At the rev-vdW-DF2//r²SCAN+rVV10 level, a full inhibitor layer of pentanenitrile (bound by BuCN → C5H8N* + ½ H2) on bare W(110) (1.48 nm² cell, 2.7 molecules per nm²) (remark: r2SCAN+rVV10 missed its lab check on layers' densities and losses) shows an average ΔE of reaction per molecule of -2.94 eV and a ΔEr of re-attaching the weakest-held molecule of -2.50 eV.

According to rev-vdW-DF2//r²SCAN+rVV10, a full inhibitor layer of butyl(dimethylamino)dimethylsilane (bound by SiMe2(nBu)(NMe2) + H* → SiC6H15* + C2H7N) on amorphous SiO2 with 4.1×10¹⁴ OH/cm² (A = 1.45 nm², θ = 2.1 molecules nm⁻²) (remark: r2SCAN+rVV10 missed its lab check on layers' densities and losses; one patch of a glass that a learned potential made; the slab has a lower form) has an average ΔE of reaction per molecule of -1.12 eV and a ΔEr of re-attaching the weakest-held molecule of -1.24 eV.

At the r²SCAN+rVV10 level, a full inhibitor layer of benzaldehyde (bound by benzaldehyde → C7H5O* + ½ H2) on clean (110) surface of molybdenum (A = 1.54 nm², θ = 2.0 molecules nm⁻²) (remark: this method missed its lab check on layers' densities and losses) shows an average ΔE of reaction per molecule of -3.91 eV and a ΔEr of re-attaching the weakest-held molecule of -4.03 eV.

According to optB88-vdW//r²SCAN+rVV10, a full inhibitor layer of 1-hexyne (bound by BuCCH → C6H9* + ½ H2) on bare Cu(111) (1.48 nm² cell, 6.1 molecules per nm²) (remark: r2SCAN+rVV10 missed its lab check on layers' densities and losses) has an average ΔE of reaction per molecule of -1.02 eV and a ΔEr of re-attaching the weakest-held molecule of -1.54 eV.

At the RPBE//r²SCAN+rVV10 level, a full inhibitor layer of (3-aminopropyl)triethoxysilane (bound by APTES → SiC9H22NO3* + ½ H2) on clean (0001) surface of ruthenium (A = 1.57 nm², θ = 1.3 molecules nm⁻²) (remark: r2SCAN+rVV10 missed its lab check on layers' densities and losses) shows an average ΔE of reaction per molecule of 1.07 eV and a ΔEr of re-attaching the weakest-held molecule of 1.64 eV.

At the optB88-vdW//r²SCAN+rVV10 level, a full inhibitor layer of benzotriazole (bound by benzotriazole + OH* → C6H4N3* + H2O) on amorphous Al2O3 with 7.2×10¹⁴ OH/cm² (A = 1.11 nm², θ = 3.6 molecules nm⁻²) (remark: r2SCAN+rVV10 missed its lab check on layers' densities and losses; one patch of a glass that a learned potential made; the slab has a lower form) shows an average ΔE of reaction per molecule of -0.60 eV and a ΔEr of re-attaching the weakest-held molecule of -0.38 eV.

At the optB88-vdW//r²SCAN+rVV10 level, a full inhibitor layer of butyltrihydroxysilane (bound by Si(nBu)(OH)3 + OH* → SiC4H11O3* + H2O) on amorphous HfO2 with 6.7×10¹⁴ OH/cm² (A = 1.19 nm², θ = 4.2 molecules nm⁻²) (remark: r2SCAN+rVV10 missed its lab check on layers' densities and losses; one patch of a glass that a learned potential made; sensitive to the site; some protons have moved) shows an average ΔE of reaction per molecule of -1.12 eV and a ΔEr of re-attaching the weakest-held molecule of -0.69 eV.

According to rev-vdW-DF2//r²SCAN+rVV10, a full inhibitor layer of ethanethiol (bound by EtSH → C2H5S* + ½ H2) on pristine TiN(100) (A = 1.78 nm², θ = 5.0 molecules nm⁻²) (remark: r2SCAN+rVV10 missed its lab check on layers' densities and losses) has an average ΔE of reaction per molecule of -1.16 eV and a ΔEr of re-attaching the weakest-held molecule of -1.04 eV.

According to optB88-vdW//r²SCAN+rVV10, a full inhibitor layer of bis(dimethylamino)dimethylsilane (bound by SiMe2(NMe2)2 + H* → SiC4H12N* + C2H7N) on amorphous Ta2O5 with 4.7 OH per nm² (1.27 nm² cell, 3.1 molecules per nm²) (remark: r2SCAN+rVV10 missed its lab check on layers' densities and losses; one patch of a glass that a learned potential made; the slab has a lower form) has an average ΔE of reaction per molecule of -1.36 eV and a ΔEr of re-attaching the weakest-held molecule of -1.01 eV.

At the r²SCAN+rVV10 level, a full inhibitor layer of 2,2,6,6-tetramethyl-3,5-heptanedione (enol) (bound by Hthd + NH2* → C11H19O2* + NH3) on a-Si3N4 with 4.3 NH2/nm² and 4.3 NH/nm² (A = 1.16 nm², θ = 1.7 molecules nm⁻²) (remark: this method missed its lab check on layers' densities and losses; one patch of a glass that a learned potential made; the slab has a lower form; this layer may not form) shows an average ΔE of reaction per molecule of -0.47 eV and a ΔEr of re-attaching the weakest-held molecule of -0.65 eV.